Simulation summary

Calculations on orthorhombic AlB$_2$P$_2$As in Imm2, #44 (under biaxial strain of -0.5% in the (100) plane) with HSE yield a longest P–X distance (X = first-shell neighbor) of 2.028 Å and a strain component in the direction normal to (100) of 0.223 %.
With GGA-PBEsol, we obtain for orthorhombic Ga$_2$AlN$_2$P in Imm2, #44 (under biaxial strain of +2.4% in the (001) plane) a longest P–X distance (X = first-shell neighbor) of 2.328 Å and a strain component in the direction normal to (001) of -2.711 %.
With r²SCAN, we obtain for monoclinic InAl$_3$N$_3$P in Pm, #6 (under biaxial strain of -0.75% in the (001) plane) a longest P–X distance (X = first-shell neighbor) of 2.329 Å and a strain component in the direction normal to (001) of 0.533 %.
Calculations on triclinic OsSi$_4$P$_4$ in P1, #1 (under uniaxial strain of -1.5% in the [010] direction) with r²SCAN yield a longest P–X distance (X = first-shell neighbor) of 2.440 Å and a mean ε$_{trans}$ of 0.338 %.
Calculations on orthorhombic Al$_2$PAsO$_8$ in Cmmm, #65 with HSE yield a longest P–X distance (X = first-shell neighbor) of 1.734 Å.
With r²SCAN, we obtain for orthorhombic ordered AlP$_{0.5}$Sb$_{0.5}$ in Pmc2$_1$, #26 (under uniaxial strain of +2.4% in the [001] direction) a longest P–X distance (X = first-shell neighbor) of 2.432 Å and a mean ε$_{trans}$ of -0.429 %.
Calculations on orthorhombic HgP$_2$ in Pna2$_1$, #33 (under uniaxial strain of -1.5% in the [001] direction) with r²SCAN yield a longest P–X distance (X = first-shell neighbor) of 2.559 Å and a mean ε$_{trans}$ of 0.466 %.
With HSE, we obtain for orthorhombic CoPS in Pmn2$_1$, #31 a longest P–X distance (X = first-shell neighbor) of 2.228 Å.
Calculations on Sr4NiPtCu2P4 in Imm2 (-2% biaxial strain in the (001) plane) with r²SCAN yield a longest P–X distance (X = first-shell neighbor) of 2.459 Å and a strain component in the direction normal to (001) of 1.290 %.
Calculations on PSF3 in Pmn21 (at 1.5 GPa) with HSE06+D3 yield a longest P–X distance (X = first-shell neighbor) of 1.536 Å.
Calculations on orthorhombic Ga$_2$Al$_3$P$_4$As in Imm2, #44 (P = 4 GPa) with HSE yield a longest P–X distance (X = first-shell neighbor) of 2.345 Å and a relative volume change of -4.151 %.
Calculations on Ga4AlP4Sb in Imm2 (-2% biaxial strain in the (001) plane) with HSE yield a longest P–X distance (X = first-shell neighbor) of 2.379 Å and a strain component in the direction normal to (001) of 1.734 %.
Calculations on monoclinic NbP$_2$ in C2/m, #12 (under biaxial strain of +1% in the (001) plane) with r²SCAN yield a longest P–X distance (X = first-shell neighbor) of 2.936 Å and a strain component in the direction normal to (001) of -0.656 %.
With r²SCAN, we obtain for orthorhombic Rh$_3$AsP in I2$_1$2$_1$2$_1$, #24 (under biaxial strain of +1.6% in the (100) plane) a longest P–X distance (X = first-shell neighbor) of 2.537 Å and a strain component in the direction normal to (100) of -1.678 %.
Calculations on orthorhombic InAl$_3$P$_3$As in Pmm2, #25 with r²SCAN yield a longest P–X distance (X = first-shell neighbor) of 2.533 Å.
With r²SCAN, we obtain for orthorhombic AgPS in Pnma, #62 a longest P–X distance (X = first-shell neighbor) of 2.408 Å.
With HSE, we obtain for Al3Ga2PAs4 in Imm2 (at 0.5 GPa) a longest P–X distance (X = first-shell neighbor) of 2.396 Å and a relative volume change of -0.636 %.
Calculations on AlBP2 in Pmn21 (+2.4% uniaxial strain along [001]) with r²SCAN yield a longest P–X distance (X = first-shell neighbor) of 2.109 Å and a mean ε$_{trans}$ of -0.289 %.
With r²SCAN, we obtain for orthorhombic GaAl$_3$N$_3$P in Amm2, #38 (under uniaxial strain of -1.5% in the [010] direction) a longest P–X distance (X = first-shell neighbor) of 2.211 Å and a mean ε$_{trans}$ of 0.412 %.